Computed values

optB88-vdW//rev-vdW-DF2 run on Al(C2H5)3 adsorbed on Al-terminated Al3Ti(110) precovered with 10.0 Cl per nm², 1.4 nm² cell (remark: the same calculation in rev-vdW-DF2 missed its lab check on clean surfaces; the surface itself rearranges; the layer has a lower arrangement that the search missed; may include a further rebuilding of the surface) finished: adsorption energy (negative if bound) = -1.04 eV
r²SCAN on r²SCAN+rVV10 geometries run on amorphous SiO2 with 4.1 OH per nm², adsorbed product of the step O-H* + O-GeH3* → (O)2GeH2* + H2 (earlier: Ge2H6 binds at O-H and loses GeH3 as GeH4; GeH3 = germyl), coverage 0.69 per nm² (remark: one small patch, and a learned potential made the glass; the surface is metastable, as it has a lower form; the product may have lower forms) finished: shift of the vacuum level by the adsorbate (relative to the adsorbate-free surface) = -0.19 eV
r²SCAN+rVV10 run on hydroxylated anatase TiO2(001), with 4.7 terminal OH per nm², reaction O-H* + Sn(NMe2)4 → O-Sn(NMe2)3* + HNMe2 (first ligand exchange), 1.28 nm² cell (remark: the saddle covers only a later part of the step) finished: H-N distance at the transition state (a bond that the reaction forms) = 1.03 Å, Sn-O distance at the transition state (a bond that the reaction forms) = 3.26 Å, O-H distance at the transition state (a bond that the reaction breaks) = 1.81 Å, Sn-N distance at the transition state (a bond that the reaction breaks) = 2.20 Å, lower bound on the transition state's imaginary frequency = 353 cm-1
HSE06 hybrid DFT run on substitutional CO on the S site in freestanding single-layer 1T-HfS2 (remark: the same atoms are lower as another defect; not checked against measurements) finished: formation energy when neutral (from graphite, O2 gas and α-S) = 1.75 eV
r2SCAN meta-GGA run on molybdenite (molybdenum(IV) sulfide) (#194), vacancy–H complex (V_{S}–H_{i}), 2H polytype, at the measured lattice, charge +1, C3v symmetry, atom: the defect's H, with 3 Mo as neighbours finished: on-site force constant (stiffest axis, with all other atoms held) = 4.11 eV/Å², on-site force constant (middle axis, with all other atoms held) = 2.25 eV/Å², on-site force constant (softest axis, with all other atoms held) = 2.20 eV/Å², harmonic zero-point energy with H less that with D = 47 meV
LDA on r²SCAN+rVV10 geometries run on a free-standing (111) film of 6 cation layers cut from polar orthorhombic (Pca21) ZrO2, polar axis c, with 1 × (OH⁻ added on the positive face and H⁺ added on the negative face), doped with 2 N for O and 1 O vacancy per 46 Å² cell, dopants in the outermost cation layer at the polarization's negative face (remark: the same calculation in r2SCAN+rVV10 missed its lab check; includes a lasting rearrangement of the host; the doped film is only metastable with the dopants in the middle) finished: segregation energy from the film's middle (negative if favorable) = -0.508 eV per N
DD-PBE0 on HSE06 geometries run on HfZrO4 (Pc), Rh on Hf's site, polar orthorhombic phase, Hf and Zr in alternate (001) planes, charge -2, spin 1/2, about C1 symmetry, nucleus: Zr with 7 O at 1.96 to 2.29 Å, 3.49 Å from the atom with the most spin (remark: not checked against measurements) finished: quadrupole coupling eQVzz/h of ⁹¹Zr = -42.6 MHz
HSE06-D3(BJ)//r²SCAN+rVV10 run on monoclinic HfO2(-111) hydroxylated to 2.3 terminal OH/nm² and 2.3 bridging OH/nm², reaction O-H* + O-SiH(NMe2)2* → (O)2SiH(NMe2)* + HNMe2 (later ligand exchange; following O-H* + SiH(NMe2)3 → O-SiH(NMe2)2* + HNMe2; the grafted Si is bonded to one O of the surface), 1.31 nm² cell (remark: not checked against measurements; includes a rearrangement after desorption; other bonds change too; the by-product is still bonded) finished: desorption energy of the gaseous product = -0.18 eV
r²SCAN+rVV10 run on (110) surface of tungsten carrying 0.9 Cl per nm² on the terrace, etch step *WCl2 + *Cl → WCl3(g) (the W is an adatom, and takes Cl from the terrace), 1.13 nm² cell (remark: not checked against measurements; a higher saddle may lie on the way; the open-shell product is less sure) finished: overall barrier (largest rise from any state to a later one, desorption included) = 6.78 eV
PBEsol on HSE06 geometries run on diamond-cubic Ge (Fd-3m), Mn on Ge's site, at the measured lattice, charge -2, spin 5/2, about Td symmetry, nucleus: Mn with 4 Ge at 2.45 to 2.46 Å, part of the defect and with the most spin finished: net spin on the atom (in its Voronoi cell) = 4.140 electrons
transition-state theory with Eckart tunneling on ωB97M-V//ωB97X-D3(BJ) run on gas-phase reaction Hf(MeCp)2(CH3)2 + SiF(OH)(OSiH3)2 → Hf(OSiF(OSiH3)2)(MeCp)2(CH3) + CH4, second reactant: a molecular model of a silanol beside a fluoride; surface modeled: silica (remark: not checked against measurements; overstated, as the saddle lies below the reactants) finished: log10 of the reaction probability per collision (100 °C, high-pressure limit) = -9.1, log10 of the reaction probability per collision (200 °C, high-pressure limit) = -9.0, log10 of the reaction probability per collision (300 °C, high-pressure limit) = -8.9, log10 of the reaction probability per collision (400 °C, high-pressure limit) = -8.9
optB88-vdW//rev-vdW-DF2 run on reaction Ni(acac)2(g) + 1/2 Si2H6(g) → NiSi(s) + 2 Hacac(g) + 1/2 H2(g), Hacac: acetylacetone (enol), acac: acetylacetonate (remark: this method missed its lab check, putting depositions too far uphill) finished: electronic reaction energy = -1.43 eV, reaction free energy with each gas at 1 bar (200 °C) = -2.09 eV, reaction free energy with each gas at 1 bar (300 °C) = -2.23 eV, reaction free energy with each gas at 1 bar (400 °C) = -2.38 eV
harmonic transition-state theory on optB88-vdW//rev-vdW-DF2 run on CH2CC–H bond-breaking step CH3CC* → CH2CC* + H* on Al-terminated D023-ZrAl3(110) (remark: the same calculation in rev-vdW-DF2 missed its lab check on barriers) finished: log10 of the forward rate constant in s⁻¹ (200 °C) = 1.9, log10 of the forward rate constant in s⁻¹ (300 °C) = 3.7, log10 of the forward rate constant in s⁻¹ (400 °C) = 5.1, log10 of the backward rate constant in s⁻¹ (300 °C, per site at unit coverages) = 3.8
r2SCAN meta-GGA run on silicon carbide (SiC) (#216), Mg_Si at the perfect screw dislocation, Burgers vector 1/2⟨110⟩, line along ⟨110⟩, core structure: glide set, reconstructed with a double period, one defect per 12.3 Å of line finished: distance from Mg to its nearest atom (at the core, charge 0) = 2.13 Å, Löwdin charge of Mg (at the core, charge 0) = 1.55 e, distance of its best site from the core's centre (charge 0) = 2.0 Å, excess Voronoi volume of its best site in the clean core (charge 0) = 9.0 %
BEEF-vdW on rev-vdW-DF2 geometries run on bare WC(0001), ending in W, ordered monolayer of the phosphonic acid C8H19O3P (R-PO(OH)2 → RPO3H* + ½ H2, R = octyl), 3.42 molecules per nm², 1 per cell (remark: not checked against measurements) finished: reaction energy per molecule (from the uncoated surface and the gas, negative if favourable) = -2.63 eV, work function of the uncoated surface = 5.09 eV
r2SCAN meta-GGA run on amorphous In-Ga oxide (In:Ga = 1:1), O atom (bonded to 3 In and 1 Ga; to 2 In and 1 Ga without the defect; 2.96 Å from the defect) at interstitial H (charge -1; as H on metal; nearest metals Ga at 1.8 Å, In at 1.9 Å, In at 3.0 Å, In at 3.6 Å and In at 3.7 Å) (remark: not checked against measurements; a learned potential made the glass; usually not the lowest form at this charge; includes a lasting rearrangement of the glass; without the cell's charged background, about 0.2 eV higher per unit of positive charge; with the core hole its sign may differ) finished: initial-state O 1s binding-energy shift (relative to its element's mean in the defect-free film) = -0.12 eV, initial-state O 1s binding-energy shift (relative to the same atom without the defect) = 0.01 eV
PBEsol on r²SCAN geometries run on hafnium mononitride (HfN) (#225), B_N at the (111) CTB with a cation twin plane (remark: not checked against measurements; the reference site may not be converged) finished: segregation energy (on the site nearest the fault plane, negative if bound) = 0.079 eV, segregation energy (on the lowest site near the fault, negative if bound) = -0.055 eV
TASK on r²SCAN geometries run on AlSb (space group F-43m) doped with 5.4×10²⁰ cm⁻³ Be occupying 3.12% of the Al sublattice, periodic array of neutral dopants, at the undoped r2SCAN+rVV10 lattice, no spin-orbit coupling (remark: not checked against measurements) finished: band velocity relative to the undoped band's (corrected for the array's band folding, at the Fermi surface) = 1, spectral weight kept by the unfolded band (at the Fermi surface) = 98 %, share of the band on Be (at the Fermi surface) = 0.7 %, share of the band on the replaced atom before doping (at the Fermi surface) = 0.4 %
LAK on r²SCAN geometries run on amorphous InGaO_x (In/Ga = 1/2), In atom (bonded to 5 O at 2.09 to 2.22 Å), defect-free, quenched sample 8 (remark: such values missed their lab check, which had only other elements; a learned potential made the glass) finished: quadrupole coupling C_Q of ¹¹⁵In = -188 MHz
r²SCAN+rVV10//rev-vdW-DF2 run on surface reaction cyclo[CCHCH2CH2CHCHCH2CH](ads) → cyclo[CCH2CH2CHCCHCH2CH](ads) + H(ads) on Pt(111) (remark: not checked against measurements) finished: reaction energy (each species adsorbed separately) = -0.33 eV
r²SCAN with HSE06 band edges + a polaron self-interaction correction run on ordered Mg0.25Zn0.75Se (#215), Na-for-Zn substitution (NaZn), an ordered alloy (remark: such peaks were too low in GaN; this method missed its lab check on levels) finished: emission peak if radiative (electron capture at charge 0) = 1.78 eV
r²SCAN with a full core hole run on amorphous InGaZnO4 with a low mass density of 5.53 g cm⁻³, O atom (neighbours Ga at 1.85 Å (which has 5 O), Ga at 1.87 Å (4 O), In at 2.19 Å (5 O)), defect-free, quenched sample 5, 1 eV broadening, energy scale calibrated to ZnO's measured peak (remark: such values missed their lab check; a learned potential made the glass) finished: onset of the O K-edge absorption (where the cross-section reaches 0.25 Mb) = 531.97 eV, centroid of the O K-edge absorption (over 528 to 548 eV) = 538.93 eV, peak energy of the O K-edge absorption (1st of 4 peaks) = 534.1 eV, peak energy of the O K-edge absorption (2nd of 4 peaks) = 537.3 eV, peak energy of the O K-edge absorption (3rd of 4 peaks) = 541.7 eV, peak energy of the O K-edge absorption (4th of 4 peaks) = 544.8 eV
PBEsol on HSE06 geometries run on alpha-aluminium oxide (#167), N–Zn complex (NO–ZnAl), charge -1, spin 1/2, about C1 symmetry, nucleus: Al with 1 N at 1.86 Å and 5 O at 1.86 to 2.01 Å, 1.86 Å from the atom with the most spin finished: quadrupole coupling eQVzz/h of ²⁷Al = -9.07 MHz, net spin on the atom (in its Voronoi cell) = 0.001 electrons
r²SCAN on HSE06 geometries run on rutile stannic oxide (#136), In–In complex (InSn–InSn), charge +1, spin 3/2, about C1 symmetry, nucleus: Sn with 6 O at 2.00 to 2.13 Å, 2.13 Å from the atom with the most spin (remark: a lower, rearranged state exists; a state with opposed spins is lower; the ground state is unsure; the isotropic part lacks core polarization) finished: isotropic ¹¹⁹Sn hyperfine coupling a = 53.4 MHz, axial ¹¹⁹Sn hyperfine coupling b (A∥ = a + 2b) = 2.04 MHz